Calculated properties

DFT-PBEsol gives a substitutional Cd dopant (Cd(Ga)) in α-gallium (1 out of 32) a doped-site bond distance d_avg, averaged over the 7 nearest neighbours of 2.745 Å and an atomic volume change ΔΩ/Ω_0 of 0.804 %.
MS2 predicts that the (100) surface plane of rutile-type zirconia (9.7 Å thick film) has an IP of 7.65 eV.
GFN1-xTB (tight binding) predicts that S substituting for N (site 1 of 2) in beta-Si3N4 (space group P63/m) (1 in 16) has a calculated largest energy gap near the Fermi level of 3.389 eV and a calculated E_LUMO − E_HOMO of 0.000 eV. As measured, undoped Si3N4 (amorphous) has a band gap of 5.0 eV (approximate value).
DFT (LDA) predicts that a sheet of WMoS2Te2 (space group Cm) (1 layer) has a hole conductivity effective mass (directional harmonic mean) of 6.113 m0.
SevenNet-0 (machine-learned potential) gives Y2Sc2HfZrO10 (space group Cm) a cell volume per atom of 14.9 Å^3/atom.
PW91 predicts that the (010) surface plane of In2GaSb3 (space group Imm2) (20.7 Å thick film) has a surface energy σ of 0.42 J/m^2.
DFT (LDA) predicts that the (100) surface of WMoSi4 (space group Cmmm) (4.5 Å film) has an avg. NN distance r_NN of 2.505 Å, an extent of the slab's atomic coordinates along the surface normal of 2.418 Å and a min. internuclear distance of 2.504 Å.
GFN1-xTB (tight binding) predicts that Si-site Ga (Ga(Si)) (site 6 of 7) in Si7C3Ge4 (space group Imm2) (7.14% Ga substitution) has a density of states N(E) averaged over approximately E_F ± 0.4 eV of 0.117 states/eV per atom.
DFT (LDA) predicts that the (11-20) surface of In2GaAs3 (space group P3m1) (6.4 Å film) has a conduction band minimum below the vacuum level of 4.87 eV.
DFT-PBEsol gives the (11-20) surface of Al2CS (space group R3m) (5.2 Å film) an avg. NN distance r_NN of 1.999 Å, an extent of the slab's atomic coordinates along the surface normal of 3.812 Å and a min. internuclear distance of 1.855 Å.
MACE-MPA-0 (machine-learned potential) predicts that Ga2AlAsSb2 (space group Imm2) has a cell volume per atom of 27.6 Å^3/atom.
RPBE gives the (100) surface plane of lanthanum copper oxysulfide (space group P4/nmm) (6.0 Å thick film) a conduction band minimum below the vacuum level of 2.59 eV.
PBE+D3 gives the (100) surface plane of argutite (germanium dioxide) (4.4 Å thick film) an IP of 8.58 eV.
DFT-PBE predicts that the (010) surface plane of HfTiVN3 (space group Imm2) (4.4 Å thick film) has a work function of 2.83 eV.
DFT-PBEsol gives the (100) surface plane of Ni2CuSn (space group Ama2) (4.2 Å thick film) a surface energy σ of 1.37 J/m^2.
DFT-PBEsol gives S substituting for C in Zr2AlC MAX phase (space group P63/mmc) (1 in 8) a density of states N(E) averaged over approximately E_F ± 0.4 eV of 0.411 states/eV per atom.